{"formula": "monoclinic BiGe₂InTe₅", "sg": "Cm", "xc": "optB88-vdW", "computed energy band gap [eV]": 0.3}
{"formula": "hexagonal GeHf₂N", "sg": "P6₃/mmc", "case": "under biaxial strain of -2.4% in the (0001) plane", "xc": "GGA-PBEsol", "remark": "without LO-TO splitting", "maximum zone-center phonon frequency (no LO-TO splitting) [1/cm]": 570}
{"formula": "monoclinic AlGaP₂", "sg": "P2₁/m", "xc": "PET-OMAD-S (machine-learned potential)", "remark": "without LO-TO splitting", "maximum zone-center phonon frequency (no LO-TO splitting) [1/cm]": 450}
{"formula": "tetragonal AuPd₃", "sg": "I4/mmm", "case": "under biaxial strain of -2.25% in the (100) plane", "xc": "EAM (force field)", "energy relative to the unstrained structure [meV per atom]": 6.730, "direction-averaged in-plane stress σ_ip (positive for tension) [GPa]": -3.337}
{"formula": "triclinic BaCu₂GeS₃Se", "sg": "P1", "case": "under biaxial strain of +2% in the (100) plane", "xc": "GGA-PBEsol", "energy relative to the unstrained structure [meV per atom]": 4.540, "direction-averaged in-plane stress σ_ip (positive for tension) [GPa]": 1.596}
{"formula": "orthorhombic Ag₂S₃", "sg": "Fdd2", "xc": "HSE", "remark": "doubtful: it relaxed to a cell whose proportions differ from the given one's by over 8%", "computed energy band gap [eV]": 2.2}
{"formula": "tetragonal copper indium telluride (CuInTe₂)", "sg": "I4̄2d", "experimental value": "density = 6.1 g/cm³ (chalcopyrite), a = 6.179, c = 12.36 Å (tetragonal)", "xc": "r²SCAN", "calculated density [g/cm^3]": 5.936, "mean nearest-neighbour distance [angstrom]": 2.646, "lattice constant a [angstrom]": 6.233, "lattice parameter c [angstrom]": 12.49, "average distance from Cu to its 4 nearest neighbors [angstrom]": 2.585}
{"formula": "monoclinic Mg₃O₄Zn", "sg": "Pm", "xc": "HSE", "cell volume per atom [Å3/atom]": 12}